crystal & symmetry & case & theory & remark & ⁶³Cu NQCC (eQV_zz/h) [MHz] & η \\
\hline
monoclinic hafnium dioxide & - & zirconium dopant on a hafnium site adjacent to an interstitial copper atom, charge +2, spin 1/2, about C1 symmetry, nucleus: Cu with 4 O at 1.90 to 1.91 Å and 2 Hf at 2.55 Å, part of the defect and with the most spin & HSE06 & not checked against measurements & 17.4 & 0.08 \\
α-quartz SiO2 & P3221 & Zr on Si's site next to interstitial Cu, charge 0, spin 1/2, about C1 symmetry, nucleus: Cu with 3 O at 2.13 to 2.44 Å and 1 Zr at 2.61 Å, part of the defect and with the most spin & HSE06 & not checked against measurements; this charge is never the stable one & 17.3 & 0.76 \\